Calculated properties

r2SCAN predicts that Y6In5Ga (Cmmm) has an average partial charge on yttrium by Bader partitioning of 1.41 e, an average partial charge on indium by Bader partitioning of -1.39 e and an average partial charge on gallium by Bader partitioning of -1.49 e.